rhombohedral Ga3BP4 in R3m, rhombohedral, +2% uniaxial strain along [0001], other dimensions held | PBEsol (remark: without LO-TO splitting) | highest zone-center phonon frequency: 694 cm⁻¹
α-YSF in P4/nmm, tetragonal | GAM (remark: without LO-TO splitting) | highest zone-center phonon frequency: 350 cm⁻¹
tetragonal MnAg2AuS4 in I-42m, tetragonal | PBEsol (remark: doubtful: the cell and its end members may not have kept one structure) | energy of mixing from MnAg3S4 and MnAu3S4 in the I-42m structure: -1.662 meV/atom
cubic V2MoRu in Fm-3m, cubic | WC | volume: 13.7 Å³ per atom
monoclinic KNa2PO3S in Cm, monoclinic, -1.5% biaxial strain in the (001) plane | DD-RSH-CAM | calculated band gap: 7.57 eV
Mg5S4Te in I-4m2, +1.5% biaxial strain in the (001) plane | mBEEF | volume: 24.7 Å³ per atom
Zr2NbMo3 in R-3m | HSEsol+SOC | calculated band gap: 0.00 eV
ferroelectric LiTaO3 in R3c, rhombohedral, +1.5% uniaxial strain along [0001] | r²SCAN | lattice constant a: 5.115 Å | lattice constant c: 14.01 Å | density: 7.404 g/cm³ | mean distance to the nearest neighbour: 1.935 Å | shortest distance from Ta to its first shell of neighbours: 1.909 Å | longest distance from Ta to its first shell of neighbours: 2.085 Å [measured: unstrained LiTaO3 (3m, R3c): density 7.45 g/cm³ (single crystal); unstrained LiTaO3 (R3c): a = 5.152, c = 13.778 Å (stoichiometric composition)]
cubic LuRu2 in Fd-3m, cubic | PBEsol | formation energy: -0.30 eV per atom
tetragonal CuAgCdSnSe4 in I-4, tetragonal | PET-OMat-S (machine-learned potential) | lowest optical phonon at the zone centre (negative if imaginary): 34.67 cm⁻¹
BiSbGeO5 in Cm, +2.4% uniaxial strain along [001], other dimensions held | PBEsol | calculated smallest direct gap: 2.188 eV
cubic BaAu4Sb in F-43m, cubic | PET-OMat-S (machine-learned potential) (remark: without LO-TO splitting) | highest zone-center phonon frequency: 146 cm⁻¹